Calculated properties

Q: What does r²SCAN+SOC give for hole transport in Ba3TiS5 (I4/mcm)?
A: The thermoelectric power at 600 K and a carrier density of 1e+18 cm⁻³ is 630 μV K⁻¹, the thermoelectric power at 600 K and a carrier density of 1e+19 cm⁻³ is 434 μV K⁻¹, the thermoelectric power at 600 K and a carrier density of 1e+20 cm⁻³ is 251 μV K⁻¹ and the thermoelectric power at 600 K and a carrier density of 1e+21 cm⁻³ is 110 μV K⁻¹.

Task: estimate the r²SCAN+SOC result for electrons as charge carriers in NaGaGe2O6 pyroxene.
Answer: thermoelectric power at 600 K and a carrier density of 1e+18 cm⁻³ -445 μV K⁻¹, thermoelectric power at 600 K and a carrier density of 1e+19 cm⁻³ -252 μV K⁻¹ and thermoelectric power at 600 K and a carrier density of 1e+20 cm⁻³ -92 μV K⁻¹